{"formula": "the reaction RuCp2* + O* → Ru(cyclo[CCHCHCHCH])(Cp)* + OH* on Ru(10-11)", "xc": "harmonic transition-state theory on rev-vdW-DF2", "remark": "this method missed its lab check on barriers", "log₁₀(k_1/s⁻¹), forward step, per site with θ = 1 for each adsorbed reactant, T = 200 °C": 3.1, "log₁₀(k_1/s⁻¹), forward step, per site with θ = 1 for each adsorbed reactant, T = 300 °C": 4.8, "log₁₀(k_1/s⁻¹), forward step, per site with θ = 1 for each adsorbed reactant, T = 400 °C": 6.0, "log10 of the backward rate constant in site⁻¹ s⁻¹ at 300 °C and unit coverages": -16.4}
{"formula": "the reaction HCOOH* + I* → HCOO* + HI* on Mo(321)", "xc": "harmonic transition-state theory on r2SCAN+rVV10//rev-vdW-DF2", "remark": "the same calculation in rev-vdW-DF2 missed its lab check on barriers", "log₁₀(k_1/s⁻¹), forward step, per site with θ = 1 for each adsorbed reactant, T = 200 °C": -1.3, "log₁₀(k_1/s⁻¹), forward step, per site with θ = 1 for each adsorbed reactant, T = 300 °C": 1.2, "log₁₀(k_1/s⁻¹), forward step, per site with θ = 1 for each adsorbed reactant, T = 400 °C": 2.9, "log10 of the backward rate constant in site⁻¹ s⁻¹ at 300 °C and unit coverages": 10.6}